Calculated properties

r2SCAN gives LaYBi$_{2}$ (space group R$\bar{3}$m) (-1% biaxial strain parallel to (10$\bar{1}$0)) an atomic volume of 33.8 Å3/atom. SevenNet-l3i5 (machine-learned potential) gives BaMg$_{4}$Ge$_{2}$Si (space group P4/mmm) a C$_{44}$ of 21.50 GPa, a Poisson's ratio (Voigt–Reuss–Hill average) of 0.300, a longitudinal sound speed in the polycrystalline material of 4.538 km/s, a transverse acoustic velocity v$_{T}$ in polycrystalline form of 2.425 km/s and an elastic Debye temperature θ$_{D}$ of 280.8 K. RPA@r²SCAN predicts that Ba$_{2}$PtH$_{4}$ (space group I4/mmm) has an E$_{form}$ of -0.65 eV/atom. r2SCAN gives Mg$_{3}$V$_{2}$O$_{8}$ (magnesium orthovanadate) (space group Cmce) (-1% biaxial strain parallel to (001)) an atomic volume of 10.9 Å3/atom. r2SCAN predicts that Cu2Al3 (space group P-3m1) (+2% uniaxial strain along [11-20]) has a cell parameter a of 4.099 angstrom, a c of 4.980 angstrom, a ρ$_{calc}$ of 4.704 g/cm3, an average nearest-neighbor distance ⟨d$_{NN}$⟩ of 2.455 angstrom, a shortest Cu nearest-neighbour distance of 2.443 angstrom and a longest Cu bond length in the first coordination shell of 2.897 angstrom. When unstrained Cu2Al3 (τ3, P-3m1) is measured, a = 4.106, c = 5.094 Å. MACE-MPA-0 (machine-learned potential) predicts that Ni3C (space group R-3c) (+2% uniaxial strain along [11-20]) has a ΔE vs. the undeformed cell of 2.283 meV/atom and an applied uniaxial stress (σ > 0 for tension) of 3.716 GPa. PBEsol gives Ta$_{2}$GaC MAX phase (-2.4% biaxial strain parallel to (0001)) an atomic volume of 13.6 Å3/atom. LDA predicts that wurtzite gallium nitride has a min. optical phonon freq. at Γ (imag. as negative) of 137.5 cm⁻¹.